compound	symmetry	theory	remark	electron effective mass m* [m₀]
CsCu3SSe	P3m1	LDA	doubtful	0.57
cesium potassium hafnium fluoride (CsKHfF6)	P312, #149	rev-vdW-DF2	-	0.61
B5N3PAs	Imm2, #44	GFN1-xTB (tight binding)	-	0.87
CsRb2MgBr5	Immm	r2SCAN	-	0.37
BePb3S2Te2	R3m	r2SCAN	-	0.68
silver zinc bromide (Ag2ZnBr4)	I-4, #82	r2SCAN	-	0.29
NaZnSeH	R-3m, #166	vdW-DF3-opt2	-	0.17
KMg4Bi3	P4/mmm	r2SCAN	-	0.40
SrB2ZrS3O3	P1, #1	r2SCAN+rVV10	-	1.92
ordered Cs2Te0.5Se0.5	P4/mmm, #123	r2SCAN	-	0.35
cesium silver telluride (CsAgTe)	P63/mmc, #194	MVS	-	0.20
CsK2H6N3	Cm	mTASK	-	0.55
KLaTi2O6	C2/m	PBEsol	doubtful	1.70
Ag2CdSiSe2Te2	C2	HLE16	-	0.18
sodium barium strontium phosphide (Na2BaSrP2)	P-4m2, #115	HISS	-	0.24
In2S2BrI	Cm	LDA	-	0.19
ordered PbS0.2Se0.8	C2/m, #12	HSE12s	doubtful	0.15
Hg2MnZnS2Se2	P1, #1	r2SCAN	-	0.12
ordered K1.5Na0.5O	P-4m2, #115	r2SCAN	-	0.41
PbSbO2I	Cmcm, #63	vdW-DF3-opt1	-	0.28
La2O2Te	P-3m1, #164	r2SCAN	-	0.71
In3Al4P4As3	R3m	PBEsol	-	0.35
cesium cadmium phosphide (CsCdP)	P-6m2, #187	HLE16	-	0.12
magnesium beryllium selenide (Mg2BeSe3)	Cc, #9	r2SCAN+D3(BJ)-ATM	-	0.39
SnZrSiGeO7	P1, #1	r2SCAN	doubtful	1.73
ordered ZnS0.8Te0.2	I-4, #82	AM05	-	0.15
MgCdZn2S4	I-42m	WC	-	0.18
Sr3P2	C2/m	r2SCAN+D4	doubtful	0.26
LiAgAl2S4	I-42m	PBEsol	-	0.28
Ag2Ga2SeSTe2	P1, #1	r2SCAN	-	0.11
lithium mercury bromide (LiHgBr3)	C2/m, #12	LDA	-	0.32
strontium magnesium cobalt oxide (Sr3MgCo2O6)	C2, #5	r2SCAN	not the ground state	0.71